Task: estimate the DFT (r2SCAN) result for S interface diffusion at the Rh(111) ∥ TaN(0001) CSL interface (WC-type TaN, N termination) (16:13 surface unit cells, twist angle 13.9°, in-plane strain in TaN of 1.5% and 1.5%) (remark: this method missed its lab check; an idealized interface).
Answer: Arrhenius activation energy for diffusion along [-101], including any point-defect formation term 1.55 eV, Arrhenius activation energy for diffusion along [1-21], including any point-defect formation term 1.55 eV, minimum activation energy over directions, referenced to bulk diffusion -0.62 eV and Q_gb,min − Q_bulk + E_seg -1.92 eV